r2SCAN+D3(BJ) run on rhombohedral Ca4Zr3TaN8 (R-3m), Hf_Zr center, 1 in 6 finished: energy of substitution = -0.16 eV
r2SCAN+SOC run on L12 TaRh3 (Pm-3m), Ag_Ta center, 1 in 8 finished: energy of substitution = 3.62 eV
MACE-MPA-0 (machine-learned potential) run on hexagonal MoIr3 (P6_3/mmc), Fe_Mo center, 1 in 6 finished: energy of substitution = 1.15 eV
r2SCAN+SOC run on tetragonal Ta2Pd3 (I4/mmm), Nb_Ta center, 1 in 10 (remark: doubtful: it includes the strain energy of another functional's geometry) finished: energy of substitution = -0.05 eV
r²SCAN run on orthorhombic Ca2PtAu (Amm2), Na_Ca center (next to 4 Au and 3 Pt), 1 in 12 finished: energy of substitution = 1.26 eV
optPBE-vdW run on orthorhombic ordered Ga0.5Al0.5Sb (C222), Se_Sb center, 1 in 16 (remark: doubtful: it includes the strain energy of another functional's geometry) finished: energy of substitution = -0.58 eV
PBEsol run on rhombohedral ScIn3S6 (R3), As_S center (site 2 of 2), 1 in 18 (remark: doubtful) finished: energy of substitution = 2.33 eV
PET-MAD-S 1.6 (machine-learned potential) run on Pd12In3Sn (P4/mmm), Ge substituting for In (site 1 of 2), 1 in 6 finished: energy of substitution = 0.48 eV
LDA run on monoclinic Zr4GaGe7 (C2), Pb_Ga center, 1 in 4 (remark: doubtful: it includes the strain energy of another functional's geometry) finished: energy of substitution = 1.10 eV
MS-B86bl run on B2 ruthenium monoaluminide (Pm-3m), Nb_Al center, 1 in 16 (remark: doubtful: it includes the strain energy of another functional's geometry) finished: energy of substitution = -0.21 eV
r²SCAN run on tetragonal CdBi2 (I4_122), Ga_Cd center, 1 in 8 finished: energy of substitution = 0.25 eV
OFR2 run on L1₂-ordered Pt3Ag, Si_Ag center, 1 in 8 finished: energy of substitution = -1.03 eV
HSE06 run on tetragonal VCr3 (P4/mmm), Mn_V center, 1 in 8 finished: energy of substitution = 1.99 eV
r2SCAN+D3(BJ) run on monoclinic strontium metavanadate (C2/m), K_Sr center, 1 in 6 (remark: doubtful: it includes the strain energy of another functional's geometry) finished: energy of substitution = 5.33 eV
r2SCAN+SOC run on tetragonal Ti2RuAu (P4/mmm), Zr_Ti center, 1 in 16 finished: energy of substitution = 0.03 eV
LDA run on AgS2 (Fmmm), Hg substituting for Ag, 1 in 10 (remark: doubtful: it includes the strain energy of another functional's geometry) finished: energy of substitution = 0.52 eV
r2SCAN-L run on triclinic PtSi3As2 (P1), Ge_Si center (site 1 of 6), 1 in 18 (remark: doubtful: it includes the strain energy of another functional's geometry) finished: energy of substitution = 0.19 eV
SevenNet-0 (machine-learned potential) run on monoclinic AgInSe2O8 (C2/m), S_O center (site 2 of 3), 1 in 32 finished: energy of substitution = 1.31 eV
r²SCAN run on trigonal Ca2Au2PSb (P3m1), Te_Sb center, 1 in 9 (remark: doubtful) finished: energy of substitution = 0.09 eV
r²SCAN run on BeCdGe2P4 (I-4), Ag substituting for Cd, 1 in 5 finished: energy of substitution = 1.26 eV
LDA run on Ga2BAs2Sb (Cm), Zn substituting for B, 1 in 5 (remark: doubtful: it includes the strain energy of another functional's geometry) finished: energy of substitution = -0.28 eV
MACE-MPA-0 (machine-learned potential) run on hexagonal Fe3Ni13 (P-6m2), Co_Ni center (next to 12 Ni), 1 in 39 finished: energy of substitution = -0.03 eV
mBEEF run on orthorhombic InGa3P2As2 (Amm2), S_As center, 1 in 8 (remark: doubtful: it includes the strain energy of another functional's geometry) finished: energy of substitution = 0.53 eV
r2SCAN+D3(BJ)-ATM run on rhombohedral Zr8C3N4O (R-3m), Ge_C center, 1 in 6 (remark: doubtful: it includes the strain energy of another functional's geometry) finished: energy of substitution = 3.89 eV